DFT results

- ZrTiPd (P4/nmm, no. 129): r²SCAN-L DOS within ~0.2 eV of E$_F$ 0.875 states/eV per atom
- CaCdSe$_2$ (P4/mmm, no. 123), lattice parameters set to CaMgSe$_2$ values: vdW-DF-cx DOS within ~0.2 eV of E$_F$ 0.143 states/eV per atom
- Hf$_4$NiZn (Cmmm, no. 65): r²SCAN DOS within ~0.2 eV of E$_F$ 0.539 states/eV per atom
- Pd$_2$LiCd$_5$ (Cmmm, no. 65): vdW-DF3-opt1 DOS within ~0.2 eV of E$_F$ 0.332 states/eV per atom
- Hf3ZrC4 (Pmmm): LDA DOS within ~0.2 eV of E$_F$ 0.137 states/eV per atom
- Pt$_2$InGa (P4/mmm, no. 123): r²SCAN+SOC DOS within ~0.2 eV of E$_F$ 0.391 states/eV per atom
- NiGe (P4/nmm, no. 129), (110) plane strained biaxially by -4.5%, remaining dimensions unchanged: SCAN+rVV10 DOS within ~0.2 eV of E$_F$ 0.269 states/eV per atom, average Fermi velocity 6.461 10⁵ m/s, ΔE vs. the undeformed cell 84.57 meV per atom, average in-plane stress (tensile positive) -27.77 GPa
- Mg$_4$PtZnGe$_2$ (P-6m2, no. 187): HSE DOS within ~0.2 eV of E$_F$ 0.288 states/eV per atom